First-principles data

crystal	space group	method	mean atomic volume [Å³/atom]
Ga2GeO5	Cmcm	DFT-PBEsol	10.8